| formula | space group | system | functional | formation enthalpy [eV atom⁻¹] | expt. |
|---|---|---|---|---|---|
| chalcopyrite MgSiN2 | - | - | HSE06 hybrid DFT | -1.2 | - |
| AgInI2 | I4/mcm | - | r2SCAN meta-GGA | -0.4 | - |
| BiAlTe2 | #11 | without spin polarization | r2SCAN+rVV10 | -0.3 | - |
| Cu7Co17O32 | #115 | - | r2SCAN+U | -1.1 | - |
| Co2Si3 | #164 | - | r2SCAN meta-GGA | -0.4 | - |
| BaO | #194 | - | r2SCAN meta-GGA | -2.7 | BaO (Fm-3m): formation enthalpy = -133 kcal/mol (298 K) |
| SrInO2(NO2) | #2 | - | r2SCAN meta-GGA | -1.7 | - |
| GeV3OS4 | Pm | - | r2SCAN+rVV10 | -1.2 | - |